Computed values

## TiSi₂ (Cmcm, #63), S interstitial, 1 bar S₂ atmosphere, in the absence of compound formation
RPBE on rescaled r2SCAN geometries results
remark: not checked against measurements
log10 of the solubility in S atoms per host atom (100 °C): -62.1
log10 of the solubility in S atoms per host atom (400 °C): -36.6
log10 of the solubility in S atoms per host atom (800 °C): -24.8